First-principles data

MACE-MPA-0 (machine-learned potential) run on FeNi5 [Cmmm, no. 65] finished: bulk elastic modulus = 205 GPa
LC-ωPBE run on Ba4Ge3O10 [I4/mmm, no. 139], under uniaxial strain of +1.5% in the [110] direction, other dimensions fixed finished: calculated minimum direct band gap = 7.500 eV, elastic strain energy = 2.824 meV per atom, uniaxial stress σ (positive in tension) = 4.590 GPa